InN₂Y(1 1 0) surface (P4/mmm), 7.2 Å thick film by PBE (remark: doubtful) => density of states within about 0.2 eV of the Fermi level 0.085 states/eV per atom
NiAs-type CrSb(10-10) surface, 13.7 Å thick film by PBEsol => density of states within about 0.2 eV of the Fermi level 0.516 states/eV per atom, spin polarisation near the Fermi level 36.75 %, largest spin moment on one atom 2.978 μB
EuAl4 (I4/mmm) by PBE (remark: doubtful) => density of states within about 0.2 eV of the Fermi level 0.399 states/eV per atom, spin polarisation near the Fermi level 31.38 %
Ta2NbIr (Fm-3m) by WC => density of states within about 0.2 eV of the Fermi level 0.456 states/eV per atom, mean Fermi velocity 3.521 10⁵ m/s